{"formula": "Sn3TaS8", "sg": "C2/m", "case": "ultrathin sheet, 1 layer thick", "xc": "optPBE-vdW", "average DOS within approximately ±0.2 eV of the Fermi level [states/eV per atom]": 0.163}
{"formula": "Ga2PdMn(110) surface", "sg": "P4/mmm", "case": "7.9 Å slab", "xc": "LDA", "average DOS within approximately ±0.2 eV of the Fermi level [states/eV per atom]": 0.580, "spin polarization around the Fermi energy [%]": -13.91, "largest atomic spin magnetic moment [μB]": 2.912}
{"formula": "In5NiRh4", "sg": "P4/mmm", "xc": "r²SCAN+rVV10", "average DOS within approximately ±0.2 eV of the Fermi level [states/eV per atom]": 0.417}
{"formula": "MgAg2In", "sg": "Fm-3m", "case": "(110) surface, 7.0 Å film", "xc": "PBEsol", "average DOS within approximately ±0.2 eV of the Fermi level [states/eV per atom]": 0.328}
{"formula": "BaY4In5", "sg": "P4/mmm", "case": "(101) surface, 11.1 Å film", "xc": "r2SCAN", "remark": "doubtful", "average DOS within approximately ±0.2 eV of the Fermi level [states/eV per atom]": 0.762}
{"formula": "Au2Ag3", "sg": "Immm", "case": "(010) surface, 4.1 Å film", "xc": "PBEsol", "average DOS within approximately ±0.2 eV of the Fermi level [states/eV per atom]": 0.338}
{"formula": "Cu", "sg": "R-3m", "xc": "WC", "average DOS within approximately ±0.2 eV of the Fermi level [states/eV per atom]": 0.311, "mean carrier speed at the Fermi energy [10⁵ m/s]": 9.844}
{"formula": "In2PdZr", "sg": "Cmcm", "xc": "WC", "average DOS within approximately ±0.2 eV of the Fermi level [states/eV per atom]": 0.599}
{"formula": "InAu4Si(100) surface", "sg": "P-1", "case": "4.5 Å slab", "xc": "HSE06", "remark": "doubtful", "average DOS within approximately ±0.2 eV of the Fermi level [states/eV per atom]": 0.314}
{"formula": "Ca4Sb2N", "case": "(100) slab, thickness: approx. 10 Å, indexing: ordered cell", "xc": "mBEEF", "average DOS within approximately ±0.2 eV of the Fermi level [states/eV per atom]": 0.886}
{"formula": "AuPd2Sc3Mg3", "case": "(10-10) slab, about 12 Å thick, orientation given in the ordered crystal's axes, with cadmium in place of the outermost magnesium", "xc": "vdW-DF-cx", "average DOS within approximately ±0.2 eV of the Fermi level [states/eV per atom]": 0.905}
{"formula": "ZnAgTi4", "case": "(110) slab, ~8 Å thick, outermost Ag replaced by Cu", "xc": "HSE06", "average DOS within approximately ±0.2 eV of the Fermi level [states/eV per atom]": 0.411, "spin polarization around the Fermi energy [%]": 16.45, "largest atomic spin magnetic moment [μB]": 1.196}
{"formula": "MgY2Sc", "sg": "P4mm", "xc": "r2SCAN", "average DOS within approximately ±0.2 eV of the Fermi level [states/eV per atom]": 1.365, "mean carrier speed at the Fermi energy [10⁵ m/s]": 2.043}
{"formula": "In4ScY3", "case": "(110) slab, ~10 Å thick, outermost In replaced by Zn", "xc": "PBEsol", "average DOS within approximately ±0.2 eV of the Fermi level [states/eV per atom]": 1.103}
{"formula": "IrTe5(010) surface", "sg": "C2/m", "case": "8.1 Å slab", "xc": "HSE06", "average DOS within approximately ±0.2 eV of the Fermi level [states/eV per atom]": 0.430}
{"formula": "CoGe2(101) surface", "sg": "I4/mcm", "case": "5.6 Å slab", "xc": "BLYP", "average DOS within approximately ±0.2 eV of the Fermi level [states/eV per atom]": 0.575}
{"formula": "In6MgCa2", "case": "(10-10) slab, about 11 Å thick, orientation given in the ordered crystal's axes, with gallium in place of the outermost indium", "xc": "OFR2", "average DOS within approximately ±0.2 eV of the Fermi level [states/eV per atom]": 0.389}
{"formula": "La2SrP(11-20) surface", "sg": "R3m", "case": "4.1 Å slab", "xc": "r²SCAN+rVV10+SOC", "average DOS within approximately ±0.2 eV of the Fermi level [states/eV per atom]": 1.565}
{"formula": "TiNi(001) surface", "sg": "P21/m", "case": "9.3 Å slab", "xc": "HSE12s", "average DOS within approximately ±0.2 eV of the Fermi level [states/eV per atom]": 0.398}
{"formula": "AlRh2Mg(110) surface", "sg": "P4/mmm", "case": "8.5 Å slab", "xc": "SCAN+rVV10", "average DOS within approximately ±0.2 eV of the Fermi level [states/eV per atom]": 0.499}
{"formula": "Ga3ZnY3Ge2(10-10) surface", "sg": "P-62m", "case": "18.3 Å slab", "xc": "r²SCAN+SOC", "average DOS within approximately ±0.2 eV of the Fermi level [states/eV per atom]": 0.333}
{"formula": "Sb3Se4", "sg": "R-3m", "case": "ultrathin sheet, 1 layer thick", "xc": "rVV10", "average DOS within approximately ±0.2 eV of the Fermi level [states/eV per atom]": 0.365}
{"formula": "Ca2LaIr", "sg": "Pnma", "case": "(110) surface, 8.9 Å film", "xc": "SCAN+rVV10", "average DOS within approximately ±0.2 eV of the Fermi level [states/eV per atom]": 0.753}
{"formula": "Nb2Ti2C3(001) surface", "sg": "C2/m", "case": "10.5 Å slab", "xc": "HSE06", "average DOS within approximately ±0.2 eV of the Fermi level [states/eV per atom]": 0.450}
{"formula": "Ni3Pt2Co2", "sg": "I4/mmm", "xc": "PBEsol", "average DOS within approximately ±0.2 eV of the Fermi level [states/eV per atom]": 1.353, "spin polarization around the Fermi energy [%]": -58.88, "polycrystalline shear modulus in the Voigt-Reuss-Hill approximation [GPa]": 97.21, "Young's modulus (Voigt–Reuss–Hill average) [GPa]": 257.5, "c11 [GPa]": 415.6, "c12 [GPa]": 137.1}
{"formula": "Cu5Ru(100) surface", "sg": "C2/m", "case": "3.8 Å slab", "xc": "r2SCAN", "average DOS within approximately ±0.2 eV of the Fermi level [states/eV per atom]": 0.825}
{"formula": "Cu4Mn3Ge2", "case": "(10-10) slab, about 12 Å thick, orientation given in the ordered crystal's axes, with palladium in place of the outermost copper", "xc": "PBEsol", "average DOS within approximately ±0.2 eV of the Fermi level [states/eV per atom]": 0.522, "spin polarization around the Fermi energy [%]": -8.84, "largest atomic spin magnetic moment [μB]": 3.406}
{"formula": "RuTi2B2(100) surface", "sg": "P4/mbm", "case": "8.7 Å slab", "xc": "r2SCAN", "average DOS within approximately ±0.2 eV of the Fermi level [states/eV per atom]": 0.696}
{"formula": "Al5Cu4Ni(101) surface", "sg": "P4/mmm", "case": "11.6 Å slab", "xc": "PBEsol", "average DOS within approximately ±0.2 eV of the Fermi level [states/eV per atom]": 0.312}
{"formula": "PdZrSc2(110) surface", "sg": "P4/mmm", "case": "11.6 Å slab", "xc": "HISS", "average DOS within approximately ±0.2 eV of the Fermi level [states/eV per atom]": 0.848}
{"formula": "Ta4HfSi3(101) surface", "sg": "I4/mcm", "case": "9.0 Å slab", "xc": "HISS", "average DOS within approximately ±0.2 eV of the Fermi level [states/eV per atom]": 0.331}
{"formula": "CuYP(11-20) surface", "sg": "P-6m2", "case": "5.8 Å slab", "xc": "PBEsol", "average DOS within approximately ±0.2 eV of the Fermi level [states/eV per atom]": 0.560}